Calculated properties

formula & space group & case & method & remark & result \\
\hline
Cu2ZnSnSeS3 & P1 & S on Se's site, in the growth that favours it most & r2SCAN with HSE06 band edges & - & formation energy with Fermi level at valence band top (charge 0) -0.03 eV; formation energy with Fermi level at valence band top (charge -1) 1.80 eV \\
V0.75Ti0.25O2 & C2/m & random solid solution & r2SCAN+U & - & volume 11.6 Å³ per atom \\
MgCaGe & Pnma & V_Mg defect & HSE06 & - & transition level above valence band (0/-1) 0.00 eV; transition level below conduction band (0/-1) 0.29 eV; transition level above valence band (-1/-2) 0.02 eV; transition level below conduction band (-1/-2) 0.27 eV \\
ordered Cd0.5Zn0.5Se & P3m1 & Li_Zn defect & r2SCAN+rVV10 with HSE06 band edges & - & transition level above valence band (0/-1) 0.11 eV; transition level below conduction band (0/-1) 1.65 eV \\
ordered Ga0.25Al0.75N & P-43m & Mg_Al defect & r2SCAN with HSE06 band edges & further charges may be stable & emission width at 300 K (electron capture at charge 0) 0.51 eV \\
La2SiO4Se & Pbcm & V_O defect, 8e site, x = 0.23, y = 0.58, z = 0.03, in the growth limit that most favours the defect & r2SCAN with HSE06 band edges & - & formation energy with Fermi level at valence band top (charge +2) -0.58 eV; formation energy with Fermi level at valence band top (charge +1) 0.54 eV; formation energy with Fermi level at valence band top (charge 0) 1.06 eV; formation energy with Fermi level at valence band top (charge -1) 4.17 eV; formation energy with Fermi level at valence band top (charge -2) 7.43 eV \\
skutterudite iridium triphosphide & - & (310) facet, terminated by a half layer of Ir, with P beneath, from the bulk band edges & r²SCAN & - & ionization energy 4.04 eV \\
monoclinic hafnium(IV) oxide & P2_1/c & Ba_Hf defect & HSE06 & - & metastable transition level above valence band (-1/-2) 1.51 eV; metastable transition level below conduction band (-1/-2) 4.18 eV \\